- FeRhNi2 (I4/mmm, no. 139), (100)-oriented surface, 3.6 Å film: DFT (r2SCAN) density of states within about 0.2 eV of the Fermi energy 1.034 states/eV per atom, spin polarization ratio near the Fermi energy -64.91 %, maximum local spin moment 3.330 μB